Simulation summary

N-type conduction in AgBi2CuO2Se2 (P-4m2, no. 115) was studied in r2SCAN + SOC (remark: The undoped crystal's own electrons and holes change the coefficient by 10 μV/K or more up to 10¹⁸ per cm³ at 600 K and up to 10¹⁹ at 900 K, and the second set's often at heavier doping and lower temperature too. Those values hang on the gap, and on giving electrons and holes the same relaxation time. r2SCAN usually makes a gap too narrow. HSE06 gives these bands a gap of 0.83 eV), where its Seebeck coefficient at 900 K (doping 1e+18 per cm³) equals -154 μV/K, its Seebeck coefficient at 900 K (doping 1e+19 per cm³) equals -202 μV/K and its Seebeck coefficient at 900 K (doping 1e+20 per cm³) equals -156 μV/K.
Within r2SCAN+rVV10, Ge3SeS2 (P21/m) (at 300 K) is found to have a median free path (heat carriers) of 10 nm, a median speed (heat carriers) of 1.7 km/s and a median lifetime (heat carriers) of 5.5 ps.
yttrium borate (R-3c, no. 167) (at 600 K) was studied in r²SCAN, where its lattice thermal conductivity equals 3.3 W/(m K), its isotopically pure lattice thermal conductivity equals 3.4 W/(m K), its lattice thermal conductivity in 100 nm grains equals 2.9 W/(m K), its lattice thermal diffusivity equals 1.1 mm²/s, its isochoric heat capacity equals 2.98 MJ/(m³ K) and its heat capacity weighted anharmonic linewidth percent of frequency equals 4.3.
Within r²SCAN, barium metavanadate (P21/c, no. 14) is found to have a strongest infrared line of 481 cm-1, a strongest infrared line's intensity of 2803 km/mol, a total infrared intensity of 12781 km/mol and a highest polar longitudinal frequency of 989 cm-1.
Within r2SCAN+rVV10 and r2SCAN, CaAgSb (P63mc) is found to have an elastic constant (C11) of 116 GPa, an elastic constant (C12) of 56.9 GPa, an elastic constant (C13) of 29.6 GPa, an elastic constant (C33) of 80.5 GPa and an elastic constant (C44) of 37.7 GPa.
PdP2O6 (Pmna, no. 53) (at 300 K) was studied in r²SCAN, where its frequency below which heat is carried in 100 nm grains (50%) equals 93 cm-1 and its frequency below which heat is carried in 100 nm grains (90%) equals 222 cm-1.
Within r²SCAN, ZnSiAsP (Cc, no. 9) is found to have a strongest infrared line of 477 cm-1, a strongest infrared line's intensity of 272 km/mol, a total infrared intensity of 1075 km/mol and a highest polar longitudinal frequency of 495 cm-1.
Within r2SCAN+U, Mg3MnO2(BO3)2 (C2/m, no. 12) is found to have a vibrational free energy (50 K) of 96 meV/atom, a vibrational free energy (100 K) of 96 meV/atom, a vibrational free energy (200 K) of 92 meV/atom, a vibrational free energy (298 K) of 82 meV/atom, a vibrational free energy (600 K) of 21 meV/atom and a vibrational free energy (1000 K) of -111 meV/atom.
Within r2SCAN + SOC, hole transport in aluminum thiophosphate (I222, no. 23) is found to have a Seebeck coefficient at 900 K (doping 1e+18 per cm³) of 766 μV/K, a Seebeck coefficient at 900 K (doping 1e+19 per cm³) of 568 μV/K, a Seebeck coefficient at 900 K (doping 1e+20 per cm³) of 370 μV/K and a Seebeck coefficient at 900 K (doping 1e+21 per cm³) of 175 μV/K.
LaAgNb2O7 (I-4m2, no. 119) was studied in r²SCAN, where its strongest infrared line equals 155 cm-1, its strongest infrared line's intensity equals 4772 km/mol, its total infrared intensity equals 15961 km/mol and its highest polar longitudinal frequency equals 889 cm-1.
KCu(CO3)F (Pmc21, no. 26) was studied in r²SCAN, where its vibrational free energy (50 K) equals 83 meV/atom, its vibrational free energy (100 K) equals 81 meV/atom, its vibrational free energy (200 K) equals 69 meV/atom, its vibrational free energy (298 K) equals 50 meV/atom, its vibrational free energy (600 K) equals -41 meV/atom and its vibrational free energy (1000 K) equals -215 meV/atom.
Holes in TeSe2 (R-3m) was studied in HSE06 + SOC, where its Seebeck coefficient at 900 K (doping 1e+18 per cm³) equals -22 μV/K, its Seebeck coefficient at 900 K (doping 1e+19 per cm³) equals 92 μV/K, its Seebeck coefficient at 900 K (doping 1e+20 per cm³) equals 358 μV/K and its Seebeck coefficient at 900 K (doping 1e+21 per cm³) equals 197 μV/K.
Rh2MnSb (I4/mmm) was studied in PBEsol, where its electron phonon coupling lambda (carriers by spin, minority) equals 0.46 and its transport electron phonon coupling (carriers by spin, minority) equals 0.56.
Within r2SCAN+U, Mg2CrWO6 (P1, no. 1) is found to have a mean on site force constant (Mg) of 171 N/m, a mean on site force constant (Cr) of 337 N/m, a mean on site force constant (W) of 558 N/m and a mean on site force constant (O) of 226 N/m.
Within r²SCAN, SrCaSn (Pnma, no. 62) is found to have a rms displacement along one axis at 0 K (Sr) of 0.049 Å, a rms displacement along one axis at 0 K (Ca) of 0.055 Å and a rms displacement along one axis at 0 K (Sn) of 0.042 Å.
Within HSE06 + SOC, n-type conduction in NaBaBO3 (C2/m, no. 12) is found to have a highest power factor over relaxation time (300 K) of 3.4 ×10¹⁰ W/(m K² s), a highest power factor over relaxation time (600 K) of 9.2 ×10¹⁰ W/(m K² s) and a highest power factor over relaxation time (900 K) of 16 ×10¹⁰ W/(m K² s).
cubic rubidium magnesium fluoride (at 300 K) was studied in r²SCAN, where its lattice thermal conductivity equals 5.9 W/(m K), its isotopically pure lattice thermal conductivity equals 6.0 W/(m K), its lattice thermal conductivity in 100 nm grains equals 4.7 W/(m K), its lattice thermal diffusivity equals 2.2 mm²/s, its isochoric heat capacity equals 2.70 MJ/(m³ K) and its heat capacity weighted anharmonic linewidth percent of frequency equals 2.3.
N-type conduction in palladium selenite (C2/m, no. 12) was studied in r2SCAN + SOC (remark: The undoped crystal's own electrons and holes change the coefficient by 10 μV/K or more up to 10¹⁸ per cm³ at 600 K and up to 10¹⁹ at 900 K, and the second set's often at heavier doping and lower temperature too. Those values hang on the gap, and on giving electrons and holes the same relaxation time. r2SCAN usually makes a gap too narrow. HSE06 gives these bands a gap of 2.18 eV), where its Seebeck coefficient at 900 K (doping 1e+18 per cm³) equals -175 μV/K, its Seebeck coefficient at 900 K (doping 1e+19 per cm³) equals -358 μV/K, its Seebeck coefficient at 900 K (doping 1e+20 per cm³) equals -290 μV/K and its Seebeck coefficient at 900 K (doping 1e+21 per cm³) equals -106 μV/K.
Dy3GaO6 (Cmc21, no. 36) was studied in r²SCAN (remark: signs depend on the cell's orientation), where its piezoelectric strain coefficient (d15) equals 6.2 pC/N, its piezoelectric strain coefficient (d24) equals 3.5 pC/N, its piezoelectric strain coefficient (d31) equals -0.2 pC/N, its piezoelectric strain coefficient (d32) equals -1.1 pC/N and its piezoelectric strain coefficient (d33) equals 1.2 pC/N.
ZnHfN2 (I41/amd, no. 141) was studied in r2SCAN + SOC, where its undoped conductivity over relaxation time (900 K) equals 0.0012 ×10¹⁸ per Ω m s.
Electrons in CsS3 (P-1) was studied in r2SCAN + SOC, where its Seebeck coefficient at 900 K (doping 1e+18 per cm³) equals -726 μV/K, its Seebeck coefficient at 900 K (doping 1e+19 per cm³) equals -528 μV/K, its Seebeck coefficient at 900 K (doping 1e+20 per cm³) equals -331 μV/K and its Seebeck coefficient at 900 K (doping 1e+21 per cm³) equals -149 μV/K.
KNaCdO2 (C2/c) was studied in r²SCAN, where its mean phonon frequency (K) equals 116 cm-1, its mean phonon frequency (Na) equals 216 cm-1, its mean phonon frequency (Cd) equals 123 cm-1 and its mean phonon frequency (O) equals 318 cm-1.
Within r2SCAN+U, Y2ZnMnO6 (P21/c, no. 14) (at 600 K) is found to have a median free path (heat carriers) of 16 nm, a median speed (heat carriers) of 3.4 km/s and a median lifetime (heat carriers) of 3.6 ps.
Within r²SCAN, Ca2PdO4 (Pbam) is found to have a formation energy of -2.14 eV per atom.